[DFT-LDA] monoclinic Rh3Sc2Sn2 [Cm, No. 8]: density of states within about 0.4 eV of the Fermi level = 0.447 states/eV per atom
[r²SCAN] cubic FeGaIrTi [F-43m, No. 216], (110) surface plane, 6.3-Å-thick slab (remark: doubtful): magnetic moment = 0.43 μB/atom
[vdW-DF2] orthorhombic ZnGeO3 (zinc metagermanate) [Pnma, No. 62]: calculated widest gap near the Fermi level = 2.093 eV, calculated gap between filled and empty levels = 2.093 eV
[GGA-PBEsol] monoclinic CdGa2GeO6 [C2/c, No. 15], (001) surface plane, 5.2-Å-thick slab: surface energy = 0.89 J/m2
[PET-OMAD-S (machine-learned potential)] Zr5In3 [Fmmm] (remark: doubtful: it relaxed to a cell whose proportions differ from the given one's by over 8%): volume = 21.6 Å³/atom
[r²SCAN] La2MnPt3As4 [P-4m2], neutral Pt-on-As antisite (site 3 of 3), 30-atom cell (remark: not the ground state): density of states within about 0.4 eV of the Fermi level = 0.376 states/eV per atom, spin polarisation near the Fermi level = -6.77 %, net spin moment of the cell = 12.51 μB, largest spin moment on one atom = 4.055 μB
[GGA-PBEsol] tetragonal MoPdVW [I4mm, No. 107]: formation energy = -0.05 eV/atom
[GGA-PBEsol] cubic SrTiO3 [Pm-3m], Zr substituting for Sr, 12.5% Zr (remark: doubtful: the moment doesn't fit the electron count, so bands are partly filled on this k-mesh): net spin moment of the cell = 0.667 μB, largest spin moment on one atom = 0.281 μB
[GW (G0W0@r2SCAN)] monoclinic Pb7S3Se4 [Cm, No. 8]: calculated widest gap near the Fermi level = 0.718 eV, calculated gap between filled and empty levels = 0.718 eV
[GGA-PBEsol] orthorhombic BCuSc [Cmcm, No. 63], (100) surface plane, 5.1-Å-thick slab (remark: doubtful): density of states within about 0.2 eV of the Fermi level = 0.602 states/eV per atom
[TASK] tetragonal At4Au2Zn [I-42m, No. 121], (101) surface plane, 17.1-Å-thick slab: ionization potential = 5.13 eV
[rVV10] monoclinic Br6CaPb2 [C2/m, No. 12]: bulk modulus = 21 GPa
[optPBE-vdW] Au2BiPd2, (100)-oriented film, slab thickness of about 14 Å, indexed in the ordered cell, Au atoms nearest the surface replaced with Cu: density of states within about 0.2 eV of the Fermi level = 0.510 states/eV per atom
[r²SCAN] V2MoMn [Fm-3m], (110) surface, 6.2 Å film (remark: doubtful): work function = 4.67 eV
[HISS] orthorhombic Ca2GeIn2Sr [Cmcm, No. 63]: density of states within about 0.4 eV of the Fermi level = 0.305 states/eV per atom
[SCAN] orthorhombic Ag2BaHfSe4 [I222, No. 23], (010) surface plane, 11.4-Å-thick slab (remark: doubtful: it includes the strain energy of another functional's geometry): surface energy = 0.22 J/m2